Calculated properties

Formula	Space group	Method	Remark	Formation energy [eV/atom]
SnW2S8	P-3m1, trigonal	rev-vdW-DF2	-	-0.20
Mg5ZnSSe5	R3, rhombohedral	HSE06	-	-1.35
Hf2S	P63/mmc	r²SCAN+SOC	-	-1.18
PdAgZnGa	F-43m, cubic	optB88-vdW	-	-0.24
RuRh2In3	P4/mmm, tetragonal	PBEsol	-	-0.30
Sc2CrNi9	P4/mmm, tetragonal	PET-OMat-S (machine-learned potential)	-	-0.27
TaV2C2	Immm, orthorhombic	r2SCAN	-	-0.67
AuIF6	Immm, orthorhombic	PBEsol	-	-1.25
Co2NiSi2	R3m	RPA@r²SCAN	doubtful: it includes the strain energy of another functional's geometry	-0.26
RuNiCoGa	F-43m, cubic	r²SCAN+rVV10	-	-0.06
Sc5Ag4In	P4/mmm	LDA	doubtful: it includes the strain energy of another functional's geometry	-0.35
Pb3SnHg2Te6	P3m1, trigonal	PBEsol	-	-0.23
Al2SnO5	Pnnm, orthorhombic	SCAN	doubtful: it includes the strain energy of another functional's geometry	-2.63
Li2Ba7Pb2P12O40	P-1, triclinic	r²SCAN+rVV10	-	-2.78
ScZrRuIn	P4mm, tetragonal	RPA@r²SCAN	-	-0.54
BeCuSn2As4	I-4, tetragonal	MS-PBEl	doubtful: it includes the strain energy of another functional's geometry	-0.08
RuGe2	Cmce, orthorhombic	PBEsol	-	-0.14
SnGe2SSe2	Imm2, orthorhombic	r²SCAN+rVV10	doubtful: it includes the strain energy of another functional's geometry	-0.26
NbReSe2Te2	P-6m2, hexagonal	r2SCAN	doubtful: it includes the strain energy of another functional's geometry	-0.29
CsAlS2	C2/c, monoclinic	PBEsol	-	-1.36
B6NP5	Pmm2, orthorhombic	r2SCAN	-	-0.42
LuGe3O6H3	R3m, rhombohedral	MACE-MPA-0 (machine-learned potential)	doubtful: it relaxed to a cell whose proportions differ from the given one's by over 8%	-1.56
Co2Pt4Ni3	C2/m, monoclinic	BEEF-vdW	doubtful: it includes the strain energy of another functional's geometry	-0.01
Mg2CdPbSeTe3	Pm, monoclinic	r2SCAN	-	-0.78
PTe	Cmcm, orthorhombic	SevenNet-l3i5 (machine-learned potential)	doubtful: it includes the strain energy of another functional's geometry	0.38
PtPdFe3	I4mm, tetragonal	MACE-MPA-0 (machine-learned potential)	-	-0.09
Hf3Ta2WN6	P3m1, trigonal	TM	doubtful: it includes the strain energy of another functional's geometry	-1.29
GeSiC	Ima2	HSE06	-	0.62
NbVN2	Fdd2	PBEsol	-	-1.33
BaAs2O4	R-3m	MACE-MPA-0+D3(BJ) (machine-learned potential)	-	-1.62
Sc3IrO6	R-3, rhombohedral	LAK	doubtful: it includes the strain energy of another functional's geometry	-3.11
NbSTe	Cm, monoclinic	r2SCAN	doubtful: it includes the strain energy of another functional's geometry	-0.86